According to HISS, the Ni-Sn compound NiSn in Pm-3m has an electronic DOS in a window of about ±0.2 eV centered on the Fermi energy of 0.353 states/eV per atom and an average vF of 8.131 10⁵ m/s.

At the HSE06 hybrid DFT level, the Y-Ti-In-Ga compound YTiInGa in F-43m (on the lattice of YScInGa) shows an electronic DOS in a window of about ±0.2 eV centered on the Fermi energy of 0.394 states/eV per atom, a spin polarization P close to the Fermi level of 13.05 % and a maximum atom-resolved spin moment of 1.656 μ_B.

According to MS2, hcp Ru in P63/mmc has an electronic DOS in a window of about ±0.2 eV centered on the Fermi energy of 0.787 states/eV per atom and an average vF of 6.561 10⁵ m/s.

At the optB88-vdW level, ordered In0.5Al1.5NSb in Cm shows an electronic DOS in a window of about ±0.2 eV centered on the Fermi energy of 0.227 states/eV per atom.

According to r2SCAN meta-GGA, Zr2Zn3Ge (zirconium zinc germanide) in Pmm2 has an electronic DOS in a window of about ±0.2 eV centered on the Fermi energy of 0.402 states/eV per atom.

According to DFT (PBEsol), ordered Mg0.5Cd0.5Sc in Fm-3m (on the lattice of MgSc2In) has an electronic DOS in a window of about ±0.2 eV centered on the Fermi energy of 1.098 states/eV per atom, an average vF of 2.250 10⁵ m/s, a Drude ħω_p (rms average over x, y and z) of 2.662 eV and a product of resistivity and electron mean free path, averaged over directions of 17.59 10⁻¹⁶ Ω m².

At the HSE06 hybrid DFT level, epsilon1-Cu3Ge in Pmmn (+3% biaxial strain in the (010) plane) shows an electronic DOS in a window of about ±0.2 eV centered on the Fermi energy of 0.215 states/eV per atom and an average in-plane stress (tensile positive) of 5.928 GPa.

At the HISS level, the Nb-Pd-Al compound NbPd2Al in P4/mmm shows an electronic DOS in a window of about ±0.2 eV centered on the Fermi energy of 0.441 states/eV per atom, an average vF of 6.061 10⁵ m/s, an arithmetic mean of the Voigt and Reuss shear moduli of 73.66 GPa, a VRH-averaged elastic modulus E of 196.1 GPa, an elastic stiffness constant C11 of 270.4 GPa and an elastic stiffness constant C12 of 134.1 GPa.

At the HISS+SOC level, the Mg-La-Sn compound MgLaSn in P4/nmm shows an electronic DOS in a window of about ±0.2 eV centered on the Fermi energy of 0.670 states/eV per atom.

At the r²SCAN-L level, MgTi2C (magnesium titanium carbide) in R3m shows an electronic DOS in a window of about ±0.2 eV centered on the Fermi energy of 0.696 states/eV per atom and an average vF of 2.820 10⁵ m/s.

At the HSE06 hybrid DFT level, the Ni-Au-Cd compound Ni2AuCd in P4/mmm (+0.5% uniaxial strain along [100]) shows an electronic DOS in a window of about ±0.2 eV centered on the Fermi energy of 0.346 states/eV per atom, an average vF of 6.808 10⁵ m/s, an E_strain of 0.099 meV per atom and a σ_uniaxial (tensile > 0) of 0.407 GPa.

According to WC, orthorhombic CuSrO2 (-3% biaxial strain in the (010) plane) (remark: doubtful: a missing or small moment may come from starting with too little spin, or none) has an electronic DOS in a window of about ±0.2 eV centered on the Fermi energy of 0.176 states/eV per atom.

According to r²SCAN+SOC, ScLa in P-3m1 has an electronic DOS in a window of about ±0.2 eV centered on the Fermi energy of 1.502 states/eV per atom and an average vF of 2.132 10⁵ m/s.

According to vdW-DF3-opt1, TaV2C2 in R-3m has an electronic DOS in a window of about ±0.2 eV centered on the Fermi energy of 0.518 states/eV per atom.

According to HSE06 hybrid DFT, MgZr2Rh in P4mm (+1.5% uniaxial strain along [110], other dimensions held) has an electronic DOS in a window of about ±0.2 eV centered on the Fermi energy of 0.383 states/eV per atom, an average vF of 4.872 10⁵ m/s, an E_strain of 2.500 meV per atom and a σ_uniaxial (tensile > 0) of 2.558 GPa.

At the r2SCAN meta-GGA level, Ag2Se (silver selenide) in Cmcm shows an electronic DOS in a window of about ±0.2 eV centered on the Fermi energy of 0.118 states/eV per atom and a ΔE (vs. P212121 phase) of 52.56 meV per atom.